Simulation summary

With LDA (VWN), we obtain for the uranium iron silicide UFe2Si2 [I4/mmm, tetragonal] ((001)-plane biaxial strain: +1.5%) a net spin moment of 0.00 μ_B/atom.

Calculations on intermetallic AgCu4CoSn2 [Pmm2, orthorhombic] ((010)-plane biaxial strain: +2%) with r²SCAN yield a net spin moment of 0.19 μ_B/atom.

Calculations on V2ReS4Se2 [P3m1, trigonal] with r²SCAN+D3(BJ) yield a net spin moment of 0.28 μ_B/atom.

Calculations on Pb2CoTeO6 [R-3, rhombohedral] (ε_[0001] = +3.6%, uniaxial) with HSE yield a net spin moment of 0.30 μ_B/atom.

Calculations on SrMnSeO6 [P312, trigonal] with HSE yield a net spin moment of 0.33 μ_B/atom.

With r²SCAN, we obtain for intermetallic MnRu3 [Pmmn, orthorhombic] (+2.4% biaxial strain parallel to (001), zero out-of-plane strain) (remark: doubtful) a net spin moment of 0.34 μ_B/atom.

Calculations on CoAuIn [Imma] with r²SCAN yield a net spin moment of 0.43 μ_B/atom.

Calculations on the iron nickel titanium oxide FeNiTi2O6 [R3, rhombohedral] with r²SCAN yield a net spin moment of 0.60 μ_B/atom.